Calculated properties

We ran HSE06 hybrid DFT on Ga5AlSb4As2 (space group P3m1) and found that its elastic tensor component C33 is 122.0 GPa, its elastic tensor component C44 is 32.19 GPa, its Poisson's ratio (Voigt–Reuss–Hill average) is 0.241, its empirically estimated Vickers hardness is 5.156 GPa, its isotropic aggregate VP is 4.426 km/s and its speed of sound (shear waves, polycrystal) is 2.584 km/s.
We ran DFT (PBEsol) on Cs2H2S (space group No. 139) and found that its elastic tensor component C33 is 28.51 GPa, its elastic tensor component C44 is 5.26 GPa, its Poisson's ratio (Voigt–Reuss–Hill average) is 0.302, its isotropic aggregate VP is 2.631 km/s, its speed of sound (shear waves, polycrystal) is 1.401 km/s and its θD from the mean sound velocity is 158.2 K.
We ran DFT (PBEsol) on Zr2BaNaO6 (space group No. 123) and found that its elastic tensor component C33 is 319.7 GPa, its elastic tensor component C44 is 60.40 GPa, its Poisson's ratio (Voigt–Reuss–Hill average) is 0.301, its isotropic aggregate VP is 6.947 km/s, its speed of sound (shear waves, polycrystal) is 3.708 km/s and its θD from the mean sound velocity is 506.9 K.
When Ca2CdWO6 (space group R3) is calculated with HSE06 hybrid DFT, the elastic tensor component C33 is 136.8 GPa, the elastic tensor component C44 is 38.34 GPa, the Poisson's ratio (Voigt–Reuss–Hill average) is 0.324, the isotropic aggregate VP is 5.358 km/s, the speed of sound (shear waves, polycrystal) is 2.736 km/s and the θD from the mean sound velocity is 386.2 K.
We ran rVV10 on TaPdTe3S (space group P3m1) and found that its elastic tensor component C33 is 40.31 GPa, its elastic tensor component C44 is 10.67 GPa and its Poisson's ratio (Voigt–Reuss–Hill average) is 0.307.
When ScInCs2S4 (space group No. 164) is calculated with DFT-LDA, the elastic tensor component C33 is 109.4 GPa, the elastic tensor component C44 is 28.34 GPa, the Poisson's ratio (Voigt–Reuss–Hill average) is 0.278, the isotropic aggregate VP is 4.456 km/s, the speed of sound (shear waves, polycrystal) is 2.472 km/s and the θD from the mean sound velocity is 281.8 K.
We ran HSE06 hybrid DFT on TiRhAl5 (space group P4/mmm) and found that its elastic tensor component C33 is 239.0 GPa, its elastic tensor component C44 is 71.23 GPa, its Poisson's ratio (Voigt–Reuss–Hill average) is 0.255, its isotropic aggregate VP is 7.223 km/s, its speed of sound (shear waves, polycrystal) is 4.140 km/s and its θD from the mean sound velocity is 544.3 K.
We ran DFT (PBEsol) on InScY (space group No. 129) and found that its elastic tensor component C33 is 119.6 GPa, its elastic tensor component C44 is 26.19 GPa, its intraband plasma frequency ωp (isotropic average) is 2.263 eV, its intraband plasma frequency ωp (E ∥ ab) is 2.456 eV, its intraband plasma frequency ωp (E ∥ c) is 1.814 eV and its mean ρ0 × λ over crystal directions is 20.56 10⁻¹⁶ Ω m².
We ran HSE06 hybrid DFT on FeAlGe (space group P4/nmm) and found that its elastic tensor component C33 is 313.9 GPa, its elastic tensor component C44 is 66.23 GPa, its Poisson's ratio (Voigt–Reuss–Hill average) is 0.251, its isotropic aggregate VP is 6.607 km/s, its speed of sound (shear waves, polycrystal) is 3.811 km/s and its θD from the mean sound velocity is 523.2 K.
We ran DFT (PBEsol) on Ti3V3C2N4 (space group P3m1) and found that its elastic tensor component C33 is 564.2 GPa, its elastic tensor component C44 is 215.7 GPa, its Poisson's ratio (Voigt–Reuss–Hill average) is 0.228, its isotropic aggregate VP is 10.06 km/s, its speed of sound (shear waves, polycrystal) is 5.970 km/s and its θD from the mean sound velocity is 946.1 K.
We ran DFT (PBEsol) on Sc3O (space group No. 167) and found that its elastic tensor component C33 is 179.9 GPa, its elastic tensor component C44 is 57.95 GPa, its Poisson's ratio (Voigt–Reuss–Hill average) is 0.267, its isotropic aggregate VP is 6.662 km/s, its speed of sound (shear waves, polycrystal) is 3.758 km/s and its θD from the mean sound velocity is 482.4 K.
We ran DFT (PBEsol) on LiLuSi2O6 (space group R-3) and found that its elastic tensor component C33 is 362.4 GPa, its elastic tensor component C44 is 62.67 GPa, its Γ-point frequency of the computational cell's topmost phonon branch is 791.8 cm^-1, its Poisson's ratio (Voigt–Reuss–Hill average) is 0.239, its isotropic aggregate VP is 7.171 km/s and its speed of sound (shear waves, polycrystal) is 4.201 km/s.
When Ga2AlPd2Y (space group No. 164) is calculated with DFT (PBEsol), the elastic tensor component C33 is 124.4 GPa, the elastic tensor component C44 is 45.00 GPa, the intraband plasma frequency ωp (isotropic average) is 5.436 eV, the intraband plasma frequency ωp (E ∥ ab) is 5.704 eV, the intraband plasma frequency ωp (E ∥ c) is 4.857 eV and the mean ρ0 × λ over crystal directions is 11.13 10⁻¹⁶ Ω m².
We ran r2SCAN meta-GGA on CuNb2Sb3 (space group P-4m2) and found that its elastic tensor component C33 is 237.7 GPa, its elastic tensor component C44 is 82.36 GPa, its Poisson's ratio (Voigt–Reuss–Hill average) is 0.244, its isotropic aggregate VP is 5.220 km/s, its speed of sound (shear waves, polycrystal) is 3.039 km/s and its θD from the mean sound velocity is 370.9 K.
When Ag2PdY3 (space group No. 123) is calculated with DFT (PBEsol), the elastic tensor component C33 is 116.1 GPa, the elastic tensor component C44 is 34.98 GPa, the intraband plasma frequency ωp (isotropic average) is 5.066 eV, the intraband plasma frequency ωp (E ∥ ab) is 5.189 eV, the intraband plasma frequency ωp (E ∥ c) is 4.809 eV and the mean ρ0 × λ over crystal directions is 11.15 10⁻¹⁶ Ω m².
We ran DFT (PBEsol) on TiNiCuSi2 (space group I-4m2) and found that its elastic tensor component C33 is 298.3 GPa, its elastic tensor component C44 is 78.19 GPa, its Poisson's ratio (Voigt–Reuss–Hill average) is 0.322, its isotropic aggregate VP is 6.694 km/s, its speed of sound (shear waves, polycrystal) is 3.430 km/s and its θD from the mean sound velocity is 487.8 K.
We ran HSE06 hybrid DFT on HfNb3Si2C6 (space group P3m1) and found that its elastic tensor component C33 is 342.9 GPa, its elastic tensor component C44 is 50.72 GPa, its Poisson's ratio (Voigt–Reuss–Hill average) is 0.324, its isotropic aggregate VP is 7.004 km/s, its speed of sound (shear waves, polycrystal) is 3.574 km/s and its θD from the mean sound velocity is 506.1 K.
We ran HSE06 hybrid DFT on BaPtZn (space group P63/mmc) and found that its elastic tensor component C33 is 61.65 GPa, its elastic tensor component C44 is 25.32 GPa, its Poisson's ratio (Voigt–Reuss–Hill average) is 0.317, its isotropic aggregate VP is 3.155 km/s, its speed of sound (shear waves, polycrystal) is 1.635 km/s and its θD from the mean sound velocity is 182.9 K.
We ran HSE06 hybrid DFT on Ta2VN3 (space group No. 155) and found that its elastic tensor component C33 is 938.0 GPa, its elastic tensor component C44 is 263.3 GPa, its Poisson's ratio (Voigt–Reuss–Hill average) is 0.208, its isotropic aggregate VP is 7.580 km/s, its speed of sound (shear waves, polycrystal) is 4.603 km/s and its θD from the mean sound velocity is 703.6 K.
We ran rVV10 on TiMoSeTe3 (space group P3m1) and found that its elastic tensor component C33 is 47.35 GPa, its elastic tensor component C44 is 9.59 GPa and its Poisson's ratio (Voigt–Reuss–Hill average) is 0.330.
When Ga2Ti6C (space group No. 123) is calculated with HSE06 hybrid DFT, the elastic tensor component C33 is 216.0 GPa, the elastic tensor component C44 is 89.14 GPa, the Poisson's ratio (Voigt–Reuss–Hill average) is 0.250, the isotropic aggregate VP is 6.997 km/s, the speed of sound (shear waves, polycrystal) is 4.042 km/s and the θD from the mean sound velocity is 541.6 K.
We ran DFT (PBEsol) on Al2ZnCoY (space group No. 107) and found that its elastic tensor component C33 is 137.9 GPa, its elastic tensor component C44 is 40.37 GPa, its Poisson's ratio (Voigt–Reuss–Hill average) is 0.356, its isotropic aggregate VP is 5.214 km/s, its speed of sound (shear waves, polycrystal) is 2.466 km/s and its θD from the mean sound velocity is 321.9 K.
When ordered Zr0.5Ti0.5PdCuIn (space group No. 115) is calculated with HSE06 hybrid DFT, the elastic tensor component C33 is 170.7 GPa, the elastic tensor component C44 is 78.78 GPa, the Poisson's ratio (Voigt–Reuss–Hill average) is 0.347, the isotropic aggregate VP is 4.761 km/s, the speed of sound (shear waves, polycrystal) is 2.305 km/s and the θD from the mean sound velocity is 303.1 K.
When MgNiY2 (space group No. 123) is calculated with DFT (PBEsol), the elastic tensor component C33 is 60.99 GPa, the elastic tensor component C44 is 34.00 GPa, the intraband plasma frequency ωp (isotropic average) is 4.036 eV, the intraband plasma frequency ωp (E ∥ ab) is 4.354 eV, the intraband plasma frequency ωp (E ∥ c) is 3.307 eV and the mean ρ0 × λ over crystal directions is 14.29 10⁻¹⁶ Ω m².